DFT results

When Ti4WC5 (P63/mmc) is calculated with r2SCAN, the ΔEf is -0.84 eV/atom.
We ran r2SCAN on orthorhombic RuCo2SmB2 (Cmmm, No. 65) and found that its ΔEf is -0.41 eV/atom.
When hexagonal NiPaAs (P-6m2, No. 187) is calculated with r2SCAN, the ΔEf is -0.92 eV/atom.
We ran r2SCAN on Na3OI (Pm-3m) and found that its ΔEf is -1.43 eV/atom.
When rhombohedral InSi4S (R-3m, No. 166) is calculated with optB86b-vdW, the ΔEf is -0.17 eV/atom.
We ran r2SCAN+rVV10 on trigonal Cr2Li2O7 (P-3, No. 147) and found that its ΔEf is -1.93 eV/atom.
We ran r2SCAN on hexagonal SnTi4Sb3 (P63/mmc, No. 194) and found that its ΔEf is -0.47 eV/atom.
When monoclinic Ge3AsTe6 (P21/m, No. 11) is calculated with r2SCAN+D4, the ΔEf is 0.04 eV/atom.
When trigonal In2BaSiS6 (P31, No. 144) is calculated with HSE06+D3, the ΔEf is -1.13 eV/atom.
We ran HSE06 on tetragonal SnPb2O4 (P42/mbc, No. 135) and found that its ΔEf is -1.35 eV/atom.
We ran r2SCAN on cubic Co3Fe (Pm-3m, No. 221) and found that its ΔEf is -0.01 eV/atom.
When tetragonal Pa2BaP4 (I-42d, No. 122) is calculated with PBEsol, the ΔEf is -1.06 eV/atom.
We ran r2SCAN on tetragonal Co4MnGe6 (I-42m, No. 121) and found that its ΔEf is -0.07 eV/atom.
We ran r2SCAN on monoclinic W7RuZr24N48 (Cm, No. 8) and found that its ΔEf is -1.34 eV/atom.
When tetragonal CuPS3 (P42/mnm, No. 136) is calculated with HSE06, the ΔEf is -0.32 eV/atom.
When rhombohedral B17N15 (R3m, No. 160) is calculated with HSE06, the ΔEf is -1.11 eV/atom.
We ran HSE06 on monoclinic WZnLi4O6 (C2/m, No. 12) and found that its ΔEf is -2.08 eV/atom.
When YHf5Zr10O29Cl (P1) is calculated with r2SCAN, the ΔEf is -3.55 eV/atom.
When GaAl2As3 (Cmc21) is calculated with r2SCAN+rVV10, the ΔEf is -0.54 eV/atom.
When monoclinic Au5IrRb6Sb4 (P2/m, No. 10) is calculated with r2SCAN+rVV10, the ΔEf is -0.38 eV/atom.
We ran PBE0 on Lu7YInAl7O24 (P-1) and found that its ΔEf is -3.33 eV/atom.
We ran r2SCAN on monoclinic K5Mo2O8(OH)·H2O (P21/m, No. 11) and found that its ΔEf is -1.96 eV/atom.
We ran r2SCAN on cubic ZnRhSb (F-43m, No. 216) and found that its ΔEf is -0.36 eV/atom.
When Ca10NiCr9O38(O2) (C2) is calculated with r2SCAN+U, the ΔEf is -2.31 eV/atom.